Simulation summary

When U2Cs2O7 (space group C2/m, #12) is calculated with r²SCAN, the formation energy from the elements is -3.03 eV atom⁻¹. In experiments on U2Cs2O7 (C2/m), the formation enthalpy is -3220 kJ/mol (298.15 K). When Dy2SiTe (space group Fd-3m, #227) is calculated with r²SCAN (remark: 4f moments left out), the magnetic moment is 0.00 Bohr magnetons per atom. When AlLa3 (space group Pm-3m, #221) is calculated with r²SCAN, the shear elastic modulus is 19 GPa and the Young's modulus (Y) is 49 GPa. When BeGa2O4 (space group Fd-3m) is calculated with r²SCAN, the formation energy from the elements is -2.24 eV atom⁻¹.